Computed values

[transition-state theory on r²SCAN+rVV10] hydroxylated bixbyite In2O3(111) with 3.4 bridging OH/nm², reaction O-SnBr3* + H2O → O-SnBr2(OH)* + HBr (co-reactant's ligand exchange; following O-H* + SnBr4 → O-SnBr3* + HBr; the grafted Sn is bonded to one O and one OH of the surface), 1.78 nm² cell (remark: this method missed its lab check on barriers; a higher saddle may lie on the way; a lower path may exist; the barrier may be largely the molecule's release from another site; the products lie above the transition state): log10 of the rate of crossing the barrier in s⁻¹ (from the gas at 1 Torr, per free site, 300 °C) = -0.3, log10 of the rate of crossing the barrier in s⁻¹ (from the gas at 1 Torr, per free site, 400 °C) = 0.2, log10 of the rate constant of crossing the barrier in s⁻¹ (from the adsorbed state, 100 °C) = -5.3, log10 of the rate constant of crossing the barrier in s⁻¹ (from the adsorbed state, 200 °C) = -1.3, log10 of the rate constant of crossing the barrier in s⁻¹ (from the adsorbed state, 300 °C) = 1.4, log10 of the rate constant of crossing the barrier in s⁻¹ (from the adsorbed state, 400 °C) = 3.3
[transition-state theory on rev-vdW-DF2//r²SCAN+rVV10] clean Ge0.875Sn0.125(001)-2×1, strained to the lattice of Ge (−1.9%), reaction SiH3CH3(g) → SiH2CH3* + H* (dissociative adsorption) at the two atoms of one dimer (bare Ge and bare Ge), 2.56 nm² cell (remark: r2SCAN+rVV10 missed its lab check on barriers; a lower path may exist; one random arrangement of the alloy): log10 of the rate of crossing the barrier in s⁻¹ (from the gas at 1 Torr, per free site, 300 °C) = -1.9, log10 of the rate of crossing the barrier in s⁻¹ (from the gas at 1 Torr, per free site, 400 °C) = -1.3, log10 of the rate of crossing the barrier in s⁻¹ (from the gas at 1 Torr, per free site, 500 °C) = -0.9, log10 of the rate constant of crossing the barrier in s⁻¹ (from the adsorbed state, 300 °C) = 5.4, log10 of the rate constant of crossing the barrier in s⁻¹ (from the adsorbed state, 400 °C) = 6.4, log10 of the rate constant of crossing the barrier in s⁻¹ (from the adsorbed state, 500 °C) = 7.2
[transition-state theory on ωB97M-V//r²SCAN+rVV10] clean InN(11-20), reaction GeH4(g) → GeH3* + H* (dissociative adsorption; GeH3 goes to the N atom and H to the In atom) at two bonded surface atoms (bare In and bare N), 1.40 nm² cell (remark: r2SCAN+rVV10 missed its lab check on barriers): log10 of the rate of crossing the barrier in s⁻¹ (from the gas at 1 Torr, per free site, 400 °C) = 1.2, log10 of the rate of crossing the barrier in s⁻¹ (from the gas at 1 Torr, per free site, 550 °C) = 1.5, log10 of the rate of crossing the barrier in s⁻¹ (from the gas at 1 Torr, per free site, 700 °C) = 1.7, log10 of the rate constant of crossing the barrier in s⁻¹ (from the adsorbed state, 400 °C) = 7.1, log10 of the rate constant of crossing the barrier in s⁻¹ (from the adsorbed state, 550 °C) = 8.0, log10 of the rate constant of crossing the barrier in s⁻¹ (from the adsorbed state, 700 °C) = 8.6
[transition-state theory on r²SCAN+rVV10] α-quartz SiO2(0001) with 9.7 geminal silanols per nm², etch step (*O)SiF3 + FNO(g) → *ONO + SiF4(g) (FNO breaking the last Si-O back bond; once the site has reacted with 1 HF), 1.44 nm² cell (remark: this method missed its lab check on barriers; a lower path may exist): log10 of the rate of crossing the barrier in s⁻¹ (from the gas at 1 Torr, per free site, 25 °C) = -9.9, log10 of the rate of crossing the barrier in s⁻¹ (from the gas at 1 Torr, per free site, 250 °C) = -5.5, log10 of the rate of crossing the barrier in s⁻¹ (from the gas at 1 Torr, per free site, 600 °C) = -2.9, log10 of the rate constant of crossing the barrier in s⁻¹ (from an intermediate, 25 °C) = -2.9, log10 of the rate constant of crossing the barrier in s⁻¹ (from an intermediate, 250 °C) = 4.0, log10 of the rate constant of crossing the barrier in s⁻¹ (from an intermediate, 600 °C) = 7.7
[transition-state theory on HSE06-D3(BJ)//r²SCAN+rVV10] hydroxylated β-Ga2O3(010), with 5.8 terminal OH and 5.8 bridging OH per nm², reaction O-H* + GaMe2Cl → O-GaMeCl* + CH4 (first ligand exchange), 1.37 nm² cell (remark: r2SCAN+rVV10 missed its lab check on barriers; a lower path may exist): log10 of the rate of crossing the barrier in s⁻¹ (from the gas at 1 Torr, per free site, 300 °C) = 1.2, log10 of the rate of crossing the barrier in s⁻¹ (from the gas at 1 Torr, per free site, 400 °C) = 0.9, log10 of the rate constant of crossing the barrier in s⁻¹ (from the adsorbed state, 100 °C) = -4.5, log10 of the rate constant of crossing the barrier in s⁻¹ (from the adsorbed state, 200 °C) = -0.9, log10 of the rate constant of crossing the barrier in s⁻¹ (from the adsorbed state, 300 °C) = 1.4, log10 of the rate constant of crossing the barrier in s⁻¹ (from the adsorbed state, 400 °C) = 3.1
[transition-state theory on RPBE//r²SCAN+rVV10] Ge(111) whose top-layer Ge atoms each carry one H, etch step (*Ge)GeH2Cl + H(g) → *Ge• + GeH3Cl(g) (H• breaking the last Ge-Ge back bond), 1.25 nm² cell (remark: r2SCAN+rVV10 missed its lab check on barriers; semilocal DFT tends to lower or remove radicals' barriers): log10 of the rate of crossing the barrier in s⁻¹ (from the gas at 1 Torr, per free site, 25 °C) = 1.8, log10 of the rate of crossing the barrier in s⁻¹ (from the gas at 1 Torr, per free site, 250 °C) = 3.3, log10 of the rate of crossing the barrier in s⁻¹ (from the gas at 1 Torr, per free site, 600 °C) = 4.1
[transition-state theory on HSE06-D3(BJ)//r²SCAN+rVV10] slab of Si(110) whose top-layer atoms are each capped with one H, etch step (*Si)Si(OH)3 + HF(g) → *SiH + SiF(OH)3(g) (HF breaking the last Si-Si back bond; once the site has reacted with 2 H2O), 1.25 nm² cell (remark: r2SCAN+rVV10 missed its lab check on barriers): log10 of the rate of crossing the barrier in s⁻¹ (from the gas at 1 Torr, per free site, 25 °C) = -17.9, log10 of the rate of crossing the barrier in s⁻¹ (from the gas at 1 Torr, per free site, 250 °C) = -9.0, log10 of the rate of crossing the barrier in s⁻¹ (from the gas at 1 Torr, per free site, 600 °C) = -4.3, log10 of the rate constant of crossing the barrier in s⁻¹ (from the adsorbed state, 25 °C) = -15.1, log10 of the rate constant of crossing the barrier in s⁻¹ (from the adsorbed state, 250 °C) = -3.4, log10 of the rate constant of crossing the barrier in s⁻¹ (from the adsorbed state, 600 °C) = 2.9
[transition-state theory on HSE06-D3(BJ)//r²SCAN+rVV10] β-Si3N4(0001) surface with 6.0 NH2/nm² and 6.0 NH/nm², reaction N-Si(SiCl3)Cl2* + N2H4 → N-Si(SiCl3)Cl(NHNH2)* + HCl (co-reactant's ligand exchange; following N-H* + Si2Cl6 → N-Si(SiCl3)Cl2* + HCl; the grafted Si is bonded to one NH of the surface; SiCl3 = trichlorosilyl), 1.50 nm² cell (remark: r2SCAN+rVV10 missed its lab check on barriers; a higher saddle may lie on the way; the products lie above the transition state): log10 of the rate of crossing the barrier in s⁻¹ (from the gas at 1 Torr, per free site, 100 °C) = -1.8, log10 of the rate of crossing the barrier in s⁻¹ (from the gas at 1 Torr, per free site, 200 °C) = -1.0, log10 of the rate of crossing the barrier in s⁻¹ (from the gas at 1 Torr, per free site, 300 °C) = -0.5, log10 of the rate of crossing the barrier in s⁻¹ (from the gas at 1 Torr, per free site, 400 °C) = -0.1, log10 of the rate constant of crossing the barrier in s⁻¹ (from the adsorbed state, 100 °C) = 2.2, log10 of the rate constant of crossing the barrier in s⁻¹ (from the adsorbed state, 200 °C) = 4.7
[transition-state theory on ωB97M-V//r²SCAN+rVV10] α-AlF3(01-12) + 1 AlF3, ligand transfer F* + CCl4 → Cl* + CFCl3, which hands Cl to the added Al atom (originally bonded to 5 F), 1.92 nm² cell (remark: r2SCAN+rVV10 missed its lab check on barriers; a higher saddle may lie on the way; the barrier may be largely the molecule's release from another site): log10 of the rate of crossing the barrier in s⁻¹ (from the gas at 1 Torr, per free site, 150 °C) = -8.4, log10 of the rate of crossing the barrier in s⁻¹ (from the gas at 1 Torr, per free site, 250 °C) = -6.4, log10 of the rate of crossing the barrier in s⁻¹ (from the gas at 1 Torr, per free site, 350 °C) = -4.9, log10 of the rate constant of crossing the barrier in s⁻¹ (from the adsorbed state, 150 °C) = -4.4, log10 of the rate constant of crossing the barrier in s⁻¹ (from the adsorbed state, 250 °C) = -1.0, log10 of the rate constant of crossing the barrier in s⁻¹ (from the adsorbed state, 350 °C) = 1.3
[transition-state theory on r²SCAN+rVV10] clean GaSb(110) surface, reaction Al(CH3)3(g) → Al(CH3)2* + CH3* (dissociative adsorption; Al(CH3)2 goes to the Sb atom and CH3 to the Ga atom) at two bonded surface atoms (bare Ga and bare Sb), 1.58 nm² cell (remark: this method missed its lab check on barriers): log10 of the rate of crossing the barrier in s⁻¹ (from the gas at 1 Torr, per free site, 400 °C) = 4.1, log10 of the rate of crossing the barrier in s⁻¹ (from the gas at 1 Torr, per free site, 550 °C) = 3.3, log10 of the rate of crossing the barrier in s⁻¹ (from the gas at 1 Torr, per free site, 700 °C) = 2.8, log10 of the rate constant of crossing the barrier in s⁻¹ (from the adsorbed state, 400 °C) = 11.4, log10 of the rate constant of crossing the barrier in s⁻¹ (from the adsorbed state, 550 °C) = 11.6, log10 of the rate constant of crossing the barrier in s⁻¹ (from the adsorbed state, 700 °C) = 11.8
[transition-state theory on RPBE//r²SCAN+rVV10] clean alpha-Al2O3 (1-102), etch step CH3F(g) → CH3 (on 1 O) + F (on 1 Al) (CH3F breaking its C-F bond), 1.22 nm² cell (remark: not checked against measurements): log10 of the rate of crossing the barrier in s⁻¹ (from the gas at 1 Torr, per free site, 250 °C) = -13.0, log10 of the rate of crossing the barrier in s⁻¹ (from the gas at 1 Torr, per free site, 600 °C) = -6.9, log10 of the rate constant of crossing the barrier in s⁻¹ (from the adsorbed state, 25 °C) = -15.0
[transition-state theory on r²SCAN+rVV10] bare rutile TiO2(110), etch step NF3(g) → 2 F (each on 1 Ti) + NF (on 1 O), with the surface's Ti-O parted (NF3 breaking its N-F bond), 1.15 nm² cell (remark: not checked against measurements; sensitive to the slab's thickness): log10 of the rate of crossing the barrier in s⁻¹ (from the gas at 1 Torr, per free site, 25 °C) = -0.1, log10 of the rate of crossing the barrier in s⁻¹ (from the gas at 1 Torr, per free site, 250 °C) = 0.7, log10 of the rate of crossing the barrier in s⁻¹ (from the gas at 1 Torr, per free site, 600 °C) = 1.3, log10 of the rate constant of crossing the barrier in s⁻¹ (from the adsorbed state, 25 °C) = 3.6, log10 of the rate constant of crossing the barrier in s⁻¹ (from the adsorbed state, 250 °C) = 7.4, log10 of the rate constant of crossing the barrier in s⁻¹ (from the adsorbed state, 600 °C) = 9.5
[transition-state theory on rev-vdW-DF2//r²SCAN+rVV10] clean GaN(000-1)-2×2 with Ga adatoms, reaction NH2N(CH3)2(g) → NH2* + N(CH3)2* (dissociative adsorption; NH2 goes to the N rest atom and N(CH3)2 to the Ga adatom) at an adatom and the nearest rest atom (bare Ga and bare N), 1.05 nm² cell (remark: r2SCAN+rVV10 missed its lab check on barriers): log10 of the rate of crossing the barrier in s⁻¹ (from the gas at 1 Torr, per free site, 700 °C) = 2.6, log10 of the rate of crossing the barrier in s⁻¹ (from the gas at 1 Torr, per free site, 900 °C) = 2.4, log10 of the rate of crossing the barrier in s⁻¹ (from the gas at 1 Torr, per free site, 1100 °C) = 2.3, log10 of the rate constant of crossing the barrier in s⁻¹ (from the adsorbed state, 700 °C) = 6.0, log10 of the rate constant of crossing the barrier in s⁻¹ (from the adsorbed state, 900 °C) = 7.1, log10 of the rate constant of crossing the barrier in s⁻¹ (from the adsorbed state, 1100 °C) = 8.0
[transition-state theory on rev-vdW-DF2//r²SCAN+rVV10] clean c(4×4)β surface of AlAs(001), reaction GaCl3(g) → GaCl2* + Cl* (dissociative adsorption) at the two atoms of one dimer (bare As and bare As), the dimer is the middle one of its block, 1.28 nm² cell (remark: r2SCAN+rVV10 missed its lab check on barriers): log10 of the rate of crossing the barrier in s⁻¹ (from the gas at 1 Torr, per free site, 400 °C) = -3.4, log10 of the rate of crossing the barrier in s⁻¹ (from the gas at 1 Torr, per free site, 550 °C) = -2.4, log10 of the rate of crossing the barrier in s⁻¹ (from the gas at 1 Torr, per free site, 700 °C) = -1.6, log10 of the rate constant of crossing the barrier in s⁻¹ (from the adsorbed state, 400 °C) = 1.9, log10 of the rate constant of crossing the barrier in s⁻¹ (from the adsorbed state, 550 °C) = 3.9, log10 of the rate constant of crossing the barrier in s⁻¹ (from the adsorbed state, 700 °C) = 5.3
[transition-state theory on rev-vdW-DF2//r²SCAN+rVV10] bare WZ ZnO (10-10) surface, etch step *ZnF + HF(g) → *ZnF-F + H (on 1 O), where F is shared with Zn (HF splitting its H-F bond; once the site has reacted with 1 HF), 1.34 nm² cell (remark: not checked against measurements; a barrierless path may exist; a higher saddle may lie on the way; a lower path may exist): log10 of the rate of crossing the barrier in s⁻¹ (from the gas at 1 Torr, per free site, 600 °C) = 4.6, log10 of the rate constant of crossing the barrier in s⁻¹ (from the adsorbed state, 25 °C) = 2.3, log10 of the rate constant of crossing the barrier in s⁻¹ (from the adsorbed state, 250 °C) = 6.8, log10 of the rate constant of crossing the barrier in s⁻¹ (from the adsorbed state, 600 °C) = 9.3
[transition-state theory on rev-vdW-DF2//r²SCAN+rVV10] F-terminated m-ZrO2(-111) (18.0 F nm⁻²), ligand transfer F* + SiCl3(CH3) → Cl* + SiFCl2(CH3), which hands Cl to a top Zr atom (originally bonded to 5 F and 3 O), 1.33 nm² cell (remark: r2SCAN+rVV10 missed its lab check on barriers; a higher saddle may lie on the way; the starting site has a lower form; the surface is metastable, as it has a lower form): log10 of the rate of crossing the barrier in s⁻¹ (from the gas at 1 Torr, per free site, 150 °C) = -7.0, log10 of the rate of crossing the barrier in s⁻¹ (from the gas at 1 Torr, per free site, 250 °C) = -5.6, log10 of the rate of crossing the barrier in s⁻¹ (from the gas at 1 Torr, per free site, 350 °C) = -4.6, log10 of the rate constant of crossing the barrier in s⁻¹ (from the adsorbed state, 150 °C) = 0.1, log10 of the rate constant of crossing the barrier in s⁻¹ (from the adsorbed state, 250 °C) = 2.3, log10 of the rate constant of crossing the barrier in s⁻¹ (from the adsorbed state, 350 °C) = 3.7
[transition-state theory on HSE06-D3(BJ)//r²SCAN+rVV10 with a ωB97M-V cluster correction] Si0.5Ge0.5(100)-(2×1), with one H on each dimer atom, etch step (*Ge)2(*SiH)Ge• + CH2F2(g) → (*Ge)2(*SiH)GeF + CH2F(g) (the dangling bond taking F from CH2F2), 1.22 nm² cell (remark: r2SCAN+rVV10 missed its lab check on barriers; one random arrangement of the alloy; semilocal DFT tends to lower or remove radicals' barriers): log10 of the rate of crossing the barrier in s⁻¹ (from the gas at 1 Torr, per free site, 25 °C) = -21.3, log10 of the rate of crossing the barrier in s⁻¹ (from the gas at 1 Torr, per free site, 250 °C) = -10.7, log10 of the rate of crossing the barrier in s⁻¹ (from the gas at 1 Torr, per free site, 600 °C) = -4.8, log10 of the rate constant of crossing the barrier in s⁻¹ (from the adsorbed state, 25 °C) = -13.7, log10 of the rate constant of crossing the barrier in s⁻¹ (from the adsorbed state, 250 °C) = -2.3
[transition-state theory on RPBE//r²SCAN+rVV10] (OH + H)/AlN(10-10) at a coverage of one OH on each surface Al and one H on each surface N, reaction O-H* + AlMe3 → O-AlMe2* + CH4 (first ligand exchange), 0.93 nm² cell (remark: r2SCAN+rVV10 missed its lab check on barriers): log10 of the rate of crossing the barrier in s⁻¹ (from the gas at 1 Torr, per free site, 400 °C) = -3.3, log10 of the rate constant of crossing the barrier in s⁻¹ (from the adsorbed state, 100 °C) = 5.6, log10 of the rate constant of crossing the barrier in s⁻¹ (from the adsorbed state, 200 °C) = 7.1, log10 of the rate constant of crossing the barrier in s⁻¹ (from the adsorbed state, 300 °C) = 8.1, log10 of the rate constant of crossing the barrier in s⁻¹ (from the adsorbed state, 400 °C) = 8.8
[transition-state theory on HSE06-D3(BJ)//r²SCAN+rVV10] H-covered 3C-SiC(001)-2×1, reaction SiCl2(g) + H* → SiHCl2* (insertion in a surface bond) at a surface Si atom, 1.52 nm² cell (remark: not checked against measurements): log10 of the rate of crossing the barrier in s⁻¹ (from the gas at 1 Torr, per free site, 1100 °C) = 1.6, log10 of the rate of crossing the barrier in s⁻¹ (from the gas at 1 Torr, per free site, 1350 °C) = 1.7, log10 of the rate of crossing the barrier in s⁻¹ (from the gas at 1 Torr, per free site, 1600 °C) = 1.7, log10 of the rate constant of crossing the barrier in s⁻¹ (from the adsorbed state, 1100 °C) = 9.9, log10 of the rate constant of crossing the barrier in s⁻¹ (from the adsorbed state, 1350 °C) = 10.2, log10 of the rate constant of crossing the barrier in s⁻¹ (from the adsorbed state, 1600 °C) = 10.4
[transition-state theory on r²SCAN+rVV10] clean GaAs(110) surface, reaction AsH3(g) → AsH2* + H* (dissociative adsorption; AsH2 goes to the Ga atom and H to the P atom) at two bonded surface atoms (bare Ga and bare P), 1.35 nm² cell (remark: this method missed its lab check on barriers; the saddle may be that of another motion): log10 of the rate of crossing the barrier in s⁻¹ (from the gas at 1 Torr, per free site, 400 °C) = -0.6, log10 of the rate of crossing the barrier in s⁻¹ (from the gas at 1 Torr, per free site, 550 °C) = -0.1, log10 of the rate of crossing the barrier in s⁻¹ (from the gas at 1 Torr, per free site, 700 °C) = 0.2, log10 of the rate constant of crossing the barrier in s⁻¹ (from an intermediate, 400 °C) = 4.4, log10 of the rate constant of crossing the barrier in s⁻¹ (from an intermediate, 550 °C) = 5.8, log10 of the rate constant of crossing the barrier in s⁻¹ (from an intermediate, 700 °C) = 6.8
[transition-state theory on HSE06-D3(BJ)//r²SCAN+rVV10] clean InAs(001)-β2(2×4), reaction PH3(g) → PH2* + H* (dissociative adsorption; PH2 goes to the In atom and H to the As atom) at a threefold atom at the trench's edge and the dimer atom that it bears (bare In and bare As), 2.96 nm² cell (remark: r2SCAN+rVV10 missed its lab check on barriers): log10 of the rate of crossing the barrier in s⁻¹ (from the gas at 1 Torr, per free site, 400 °C) = -0.8, log10 of the rate of crossing the barrier in s⁻¹ (from the gas at 1 Torr, per free site, 550 °C) = -0.1, log10 of the rate of crossing the barrier in s⁻¹ (from the gas at 1 Torr, per free site, 700 °C) = 0.4, log10 of the rate constant of crossing the barrier in s⁻¹ (from the adsorbed state, 400 °C) = 3.3, log10 of the rate constant of crossing the barrier in s⁻¹ (from the adsorbed state, 550 °C) = 4.9, log10 of the rate constant of crossing the barrier in s⁻¹ (from the adsorbed state, 700 °C) = 6.0